DFT results

With DFT-PBEsol, we obtain for a hcp iron(0001) slab (21.1 Å film) (remark: doubtful) a ⟨dNN⟩ of 2.358 Å, a separation of the film's two opposite outermost atomic planes of 19.09 Å and a minimum nearest-neighbour distance of 2.324 Å.
With DFT (LDA), we obtain for PdSn3Cd4Li8 (Pm-3m, cubic) (remark: doubtful: it includes the strain energy of another functional's geometry) an E_form of -0.38 eV/atom.
With DFT (LDA), we obtain for ordered NbS1.25Te0.75 (Cm, monoclinic) (remark: doubtful: it includes the strain energy of another functional's geometry) an E_form of -1.00 eV/atom.
With DFT-PBE, we obtain for Ni2GeSi (P21/m) an E_form of -0.40 eV/atom.
Calculations on neutral Se on the S site (Se_S) (site 3 of 3) in ordered NbWS1.5Se2.5 (P3m1, trigonal) (36-atom cell, from the pure elements) with PBE+D3(BJ) yield a defect formation energy of 0.53 eV.
Calculations on Si at the Al position (Si_Al) (10-fold site) in Al4CuPt (R-3m, rhombohedral) (1 in 16) with SevenNet-0 (machine-learned potential) yield a substitutional energy of 0.44 eV.
Calculations on a (110) film of InSb (about 9 Å thick) with HSE06@PBE yield a theoretical electronic band gap of 1.17 eV.
With DFT-r2SCAN, we obtain for Zr at the Th position (Zr_Th) in Os2ThB2 (Fddd, orthorhombic) (1 in 6) a DOS near EF (about ±0.4 eV) of 0.330 states/eV per atom.
Calculations on a (100) film of ZrO2 (about 9 Å thick) with BLYP yield an electron affinity (EA) of 2.06 eV.
With DFT-PBE, we obtain for a neutral vacancy on the N sublattice (V_N) (next to 2 Al and 4 Sc) in ordered Sc0.75In0.125Al0.125N (Pmmm, orthorhombic) (32-atom cell) a theoretical gap between the highest occupied and lowest unoccupied levels of 0.000 eV.
With DFT-PBE, we obtain for Fe3GaO6 (R3, rhombohedral) (remark: doubtful: it includes the strain energy of another functional's geometry) an E_form of -1.24 eV/atom.
Calculations on Mn at the Cu position (Mn_Cu) (next to 2 Ag, 6 Cu and 4 Pt) in Cu2AgPt (Pmm2, orthorhombic) (6.25% Mn) with WC yield a DOS near EF (about ±0.4 eV) of 0.388 states/eV per atom, a spin polarization P close to the Fermi level of 1.37 %, a cell spin magnetic moment of 4.343 μB and a maximum local spin moment of 3.769 μB.
With PET-OMat-S (machine-learned potential), we obtain for PtZrSi2 (Pmc21, orthorhombic) (remark: doubtful: it relaxed to a cell whose proportions differ from the given one's by over 8%) an average volume per atom of 16.9 Å3/atom.
With PET-OMat-S (machine-learned potential), we obtain for Pb3SnSSe2Te (Pmmm, orthorhombic) an average volume per atom of 30.0 Å3/atom.
With PBE+rVV10L, we obtain for SiC (silicon carbide) (P63/mmc, hexagonal) a DOS near EF (about ±0.2 eV) of 0.116 states/eV per atom.
Calculations on Mo3ReS8 (Imm2) with optB88-vdW (remark: doubtful: it includes the strain energy of another functional's geometry) yield an E_form of -0.89 eV/atom.